At the r2SCAN level, PdIrF$_{6}$ (space group R-3, No. 148) shows a mean Bader charge (Pd) of 1.36 e, a mean Bader charge (Ir) of 2.20 e and a mean Bader charge (F) of -0.59 e.
According to r2SCAN, AlSnIrO$_{6}$ (space group P-31c, No. 163) has a mean Bader charge (Al) of 2.59 e, a mean Bader charge (Sn) of 2.60 e, a mean Bader charge (Ir) of 2.04 e and a mean Bader charge (O) of -1.21 e.
According to r2SCAN, La$_{3}$Rh$_{3}$Si$_{2}$ (space group Pnma, No. 62) has a mean Bader charge (La) of 1.39 e, a mean Bader charge (Rh) of -1.33 e and a mean Bader charge (Si) of -0.09 e.
At the r2SCAN level, KLiHg2F8 (space group P-1) shows a mean Bader charge (K) of 0.90 e, a mean Bader charge (Li) of 0.93 e, a mean Bader charge (Hg) of 1.59 e and a mean Bader charge (F) of -0.63 e.
According to r2SCAN+U, inverse spinel NiFe$_{2}$O$_{4}$ (space group Imma, No. 74) has a mean Bader charge (Ni) of 1.32 e, a mean Bader charge (Fe) of 1.87 e and a mean Bader charge (O) of -1.27 e.
According to r2SCAN, ZrRh$_{2}$Pt$_{8}$ (space group C2/m, No. 12) has a mean Bader charge (Zr) of 1.95 e, a mean Bader charge (Rh) of 0.22 e and a mean Bader charge (Pt) of -0.30 e.
At the r2SCAN level, BaIrAgGa2 (space group P4/mmm) shows a mean Bader charge (Ba) of 1.31 e, a mean Bader charge (Ir) of -1.32 e, a mean Bader charge (Ag) of -0.35 e and a mean Bader charge (Ga) of 0.18 e.
At the r2SCAN level, Mg$_{3}$Nb$_{6}$O$_{11}$ (space group P-3m1, No. 164) shows a mean Bader charge (Mg) of 1.75 e, a mean Bader charge (Nb) of 1.69 e and a mean Bader charge (O) of -1.40 e.
According to r2SCAN, HfCoPdZn (space group F-43m, No. 216) has a mean Bader charge (Hf) of 1.64 e, a mean Bader charge (Co) of -0.51 e, a mean Bader charge (Pd) of -1.20 e and a mean Bader charge (Zn) of 0.07 e.
According to r2SCAN, TiV$_{2}$Ru$_{5}$B$_{2}$ (space group P4/mbm, No. 127) has a mean Bader charge (Ti) of 1.39 e, a mean Bader charge (V) of 1.24 e, a mean Bader charge (Ru) of -0.70 e and a mean Bader charge (B) of -0.19 e.
According to r2SCAN+rVV10, RbAgBiCl$_{6}$ (space group C2, No. 5) has a mean Bader charge (Rb) of 0.88 e, a mean Bader charge (Ag) of 0.87 e, a mean Bader charge (Bi) of 1.76 e and a mean Bader charge (Cl) of -0.58 e.
At the r2SCAN level, Sc$_{2}$Ni$_{3}$Ge$_{5}$ (space group Cmc2$_{1}$, No. 36) shows a mean Bader charge (Sc) of 1.55 e, a mean Bader charge (Ni) of -0.55 e and a mean Bader charge (Ge) of -0.29 e.
At the r2SCAN level, Ni$_{12}$GeSi$_{3}$ (space group P4/mmm, No. 123) shows a mean Bader charge (Ni) of -0.13 e, a mean Bader charge (Ge) of 0.23 e and a mean Bader charge (Si) of 0.46 e.
At the r2SCAN+rVV10 level, C7H7CuNO6 (space group C2/c) shows a mean Bader charge (N) of -1.31 e, a mean Bader charge (H) of 0.43 e, a mean Bader charge (Cu) of 1.26 e, a mean Bader charge (C) of 0.64 e and a mean Bader charge (O) of -1.25 e.
At the r2SCAN level, SrCo$_{2}$GeN (space group Cmcm, No. 63) shows a mean Bader charge (Sr) of 1.40 e, a mean Bader charge (Co) of 0.20 e, a mean Bader charge (Ge) of -0.47 e and a mean Bader charge (N) of -1.34 e.
According to r2SCAN, V3WMn2 (space group P4/mmm) has a mean Bader charge (V) of 0.64 e, a mean Bader charge (W) of -0.88 e and a mean Bader charge (Mn) of -0.52 e.
According to r2SCAN, Hf$_{3}$Ni$_{3}$Bi$_{4}$ (space group I-43d, No. 220) has a mean Bader charge (Hf) of 1.56 e, a mean Bader charge (Ni) of -0.83 e and a mean Bader charge (Bi) of -0.55 e.
At the r2SCAN level, SrAu$_{4}$Al$_{4}$ (space group I4/m, No. 87) shows a mean Bader charge (Sr) of 1.50 e, a mean Bader charge (Au) of -2.24 e and a mean Bader charge (Al) of 1.87 e.
At the r2SCAN level, Cu$_{2}$HgSiSe$_{3}$S (space group Cm, No. 8) shows a mean Bader charge (Cu) of 0.46 e, a mean Bader charge (Hg) of 0.47 e, a mean Bader charge (Si) of 2.22 e, a mean Bader charge (Se) of -0.84 e and a mean Bader charge (S) of -1.08 e.
At the r2SCAN+rVV10 level, In$_{10}$RhS$_{10}$ (space group Pbam, No. 55) shows a mean Bader charge (In) of 1.06 e, a mean Bader charge (Rh) of -0.95 e and a mean Bader charge (S) of -0.96 e.
At the r2SCAN level, KMo$_{3}$Se$_{3}$ (space group P6$_{3}$/m, No. 176) shows a mean Bader charge (K) of 0.84 e, a mean Bader charge (Mo) of 0.65 e and a mean Bader charge (Se) of -0.92 e.
According to r2SCAN, CaRuO3 (space group Pnma) has a mean Bader charge (Ca) of 1.60 e, a mean Bader charge (Ru) of 1.83 e and a mean Bader charge (O) of -1.14 e.
At the r2SCAN+rVV10 level, KNa2GdBr6 (space group R3) shows a mean Bader charge (K) of 0.85 e, a mean Bader charge (Na) of 0.88 e, a mean Bader charge (Gd) of 2.01 e and a mean Bader charge (Br) of -0.77 e.
According to r2SCAN, pyrochlore Bi$_{2}$Zr$_{2}$O$_{7}$ has a mean Bader charge (Bi) of 2.02 e, a mean Bader charge (Zr) of 2.69 e and a mean Bader charge (O) of -1.35 e.
At the r2SCAN+U level, Pu2Br2F3 (space group C2/m) shows a mean Bader charge (Pu) of 1.91 e, a mean Bader charge (Br) of -0.69 e and a mean Bader charge (F) of -0.81 e.
According to r2SCAN, LiCuThSe$_{3}$ (space group Cmcm, No. 63) has a mean Bader charge (Li) of 0.93 e, a mean Bader charge (Cu) of 0.26 e, a mean Bader charge (Th) of 2.19 e and a mean Bader charge (Se) of -1.13 e.
At the r2SCAN level, Y$_{2}$Ir$_{2}$Cu (space group Immm, No. 71) shows a mean Bader charge (Y) of 1.69 e, a mean Bader charge (Ir) of -1.59 e and a mean Bader charge (Cu) of -0.20 e.
At the r2SCAN level, RbCa$_{2}$ReN$_{4}$ (space group Pmn2$_{1}$, No. 31) shows a mean Bader charge (Rb) of 0.77 e, a mean Bader charge (Ca) of 1.52 e, a mean Bader charge (Re) of 2.26 e and a mean Bader charge (N) of -1.52 e.
At the r2SCAN level, BaRhSn5 (space group P4/mmm) shows a mean Bader charge (Ba) of 1.11 e, a mean Bader charge (Rh) of -0.84 e and a mean Bader charge (Sn) of -0.05 e.
According to r2SCAN, Mg$_{2}$Co$_{3}$P (space group R-3m, No. 166) has a mean Bader charge (Mg) of 1.59 e, a mean Bader charge (Co) of -0.71 e and a mean Bader charge (P) of -1.06 e.
According to r2SCAN, Mn$_{2}$CoAl (space group P4mm, No. 99) has a mean Bader charge (Mn) of 0.01 e, a mean Bader charge (Co) of -1.23 e and a mean Bader charge (Al) of 1.21 e.
At the r2SCAN level, HgCrSeO6 (space group C2) shows a mean Bader charge (Hg) of 1.28 e, a mean Bader charge (Cr) of 2.06 e, a mean Bader charge (Se) of 2.85 e and a mean Bader charge (O) of -1.03 e.